Calculated properties

[r²SCAN + Kubo-Greenwood on PBEsol geometries] CuAl2 (I4/mcm), randomly placed Ta atoms on Al sites, 2.9 per 100 lattice sites, or 4% of the Al sites, atoms at rest, averaged over directions: ρ0 = 40.3 micro-ohm cm, residual resistivity per unit defect concentration = 14 μΩ cm per % of sites